tetragonal TaTiScO6 [#102], n-type carriers by HSE06 + spin-orbit coupling -> thermopower at 300 K for a doping level of 1e+18 cm⁻³ -679 uV/K, thermopower at 300 K for a doping level of 1e+19 cm⁻³ -481 uV/K, thermopower at 300 K for a doping level of 1e+20 cm⁻³ -285 uV/K, thermopower at 300 K for a doping level of 1e+21 cm⁻³ -105 uV/K
orthorhombic Ti3O3N2 [#36], 300 K by r²SCAN -> lattice thermal conductivity κ_L of an individual 100 nm crystallite along the a axis 6.0 W/(m K), lattice thermal conductivity along the b axis within a single 100 nm grain 4.4 W/(m K), c-axis κ_ph within one 100 nm crystallite 5.1 W/(m K)